First-principles data

At the TASK level, an O vacancy with added 2 H near the interface of SiO2 on the polar faces of 4H-SiC (2.6 Å inside the amorphous SiO2 layer from interface 1, which it forms with the Si face ((0001)) of 4H-SiC) (remark: one site in one model; a metastable level in HSE06; includes a wider rearrangement of the stack; its rebonding leaves an atom further out short of a bond; the same calculation in HSE06 missed its lab check) shows a defect level (+2/+1) above EV of 4H-SiC of 0.81 eV and a defect level (+1/0) above EV of 4H-SiC of 0.33 eV. According to PBE0-D3(BJ) on r2SCAN+rVV10 geometries, one N2 molecule in non-crystalline Y2O3 (diffusion bottleneck in a single cell, its center 1.82 Å from the closest atom of the guest-free glass, closest contact d(N–O) = 2.18 Å) (remark: not checked against measurements; a learned potential made the glass; bonds of the glass change; the gas is partly an ion, which semilocal DFT favours; a lower path may be missing) has a gas permeation barrier, taken as the maximum insertion energy along the easiest path through the glass with respect to the free gas of 3.49 eV and a diffusion activation energy ED (maximum along the most favourable pathway through the glass, measured from the most stable site) of 2.67 eV. According to r2SCAN-D4//ωB97X-D3(BJ), the gas-phase dissociative ionization e⁻ + NiMe2(tmeda) → NiMe(tmeda) + CH3⁺ + 2 e⁻ (tmeda: tetramethylethylenediamine) (remark: not checked against measurements) has a thermodynamic threshold energy at 0 K of 12.25 eV. At the transition-state theory on rev-vdW-DF2//r2SCAN+rVV10 level, the reaction O-Ti(NMe2)3* + H2O → O-Ti(NMe2)2(OH)* + HNMe2 (co-reactant's ligand exchange; following O-H* + Ti(NMe2)4 → O-Ti(NMe2)3* + HNMe2; the grafted Ti is bonded to two O and one OH of the surface) on hydroxylated monoclinic ZrO2(001), with 7.5 bridging OH per nm² (1.07 nm² cell) (remark: r2SCAN+rVV10 missed its lab check on barriers; a higher saddle may lie on the way; a lower path may exist; the barrier may be largely the molecule's release from another site) shows a log10 of the gas-surface reaction rate per available site (s⁻¹) at a reactant partial pressure of 1 Torr and 100 °C of -9.3, a log10 of the gas-surface reaction rate per available site (s⁻¹) at a reactant partial pressure of 1 Torr and 200 °C of -6.9, a log10 of the gas-surface reaction rate per available site (s⁻¹) at a reactant partial pressure of 1 Torr and 300 °C of -5.3, a log10 of the gas-surface reaction rate per available site (s⁻¹) at a reactant partial pressure of 1 Torr and 400 °C of -4.1, a log10 k for the surface reaction of the adsorbed reactant (k in s⁻¹, 100 °C) of -8.0 and a log10 k for the surface reaction of the adsorbed reactant (k in s⁻¹, 200 °C) of -3.6. According to HSE06-D3(BJ)//r2SCAN+rVV10 with a ωB97M-V cluster correction, the etch step (*N)SiF3 + COF2(g) → *N(COF) + SiF4(g) (COF2 breaking the last Si-N back bond; once the site has reacted with 2 HF) on β-Si3N4(0001) with 6.0 F and 6.0 NH per nm² (1.50 nm² cell) (remark: not checked against measurements) has an initial-state adsorption energy Ead (negative for binding) of -0.34 eV, a reaction energy ΔEr (free reactants → free products) of -0.76 eV and a reaction energy from separated reactants to adsorbed products of -1.09 eV. According to DFT (PBEsol), polar orthorhombic (Pca21) HfO2 with Sr on 6.25% of the cation sites and Nb on 12.5% of the cation sites (stress-free, one quasi-random Hf26Nb4Sr2O64 cell) (remark: not checked against measurements) has a Hill bulk modulus, BH of 197 GPa and a shear modulus (Voigt–Reuss–Hill average) of 96 GPa. According to rev-vdW-DF2, the CH3C* → CH2C* + H* step on the (001) face of Al/Cu-terminated η2-CuAl, indexed with b < c < a (remark: this method missed its lab check) has an intrinsic activation energy of the surface step, from the adsorbed reactant of 1.28 eV. At the r2SCAN+rVV10 level, a shorted capacitor of wurtzite Zn0.67Mg0.33O (0001) between Al-ended NiAl(001) electrodes (8 cation planes thick, ordered alloy with zigzag chains of the rarer cation, CsCl-type NiAl strained to fit the film, single domain) (remark: not checked against measurements) shows a minimum in-plane principal strain applied to the electrode to match the film (positive for tension) of -1.9 % and an upper principal value of the electrode's lattice-mismatch strain when fitted to the film (positive if stretched) of 2.0 %. According to DFT (r2SCAN), a free-standing 1.76 nm thick (100) film of NTa (Fm-3m, no. 225) (at 300 K, for charge transport in the [011] direction in a slab of 8 atomic planes) (remark: not checked against measurements) has a ballistic conductance per unit width at E − EF = -0.2 eV of 26.9 G₀/nm, a ballistic conductance per unit width at E − EF = -0.1 eV of 26.9 G₀/nm, a ballistic conductance per unit width at E − EF = +0.1 eV of 27.1 G₀/nm and a ballistic conductance per unit width at E − EF = +0.2 eV of 27.1 G₀/nm. At the LAK on r2SCAN geometries level, an O atom (bonded to 4 Zn; 3.60 Å from the defect) at interstitial H (charge -1; as a hydroxyl; nearest metals Zn at 2.5 Å, Zn at 2.5 Å, In at 2.6 Å, In at 2.9 Å and In at 3.1 Å) in amorphous oxide of In and Zn in the atomic ratio 1:1 (remark: such values missed their lab check; a learned potential made the glass; it may ionize in a larger cell; metals trap two of the electrons, and in HSE06 such forms are almost never as stable as charge +1; includes a lasting rearrangement of the glass; the sign means little, as η is near 1) shows a ¹⁷O quadrupole coupling constant (C_Q) of 1.77 MHz. According to one-shot HSE06 on r2SCAN+rVV10 orbitals and geometries, a free-standing (001) film of 4 cation layers cut from α-PbO2-type (Pbcn) GeO2 (indexed on a 4.3 × 5.3 × 4.8 Å cell, bare) (remark: not checked against measurements; the k-mesh can miss a band edge) has a mean IE of the two faces of 10.02 eV and a calculated energy band gap (counting any surface states) of 4.71 eV. According to hybrid DFT (HSE06), a pair made of boron on the magnesium site and sodium on the magnesium site (BMg–NaMg) in MgO (charge -1, spin 1/2, about Cs symmetry, nucleus: O with 1 B at 1.57 Å and 5 Mg at 2.08 to 2.32 Å, 1.57 Å from the atom with the most spin) has an integrated p spin density inside the atomic PAW sphere of 0.018 electrons.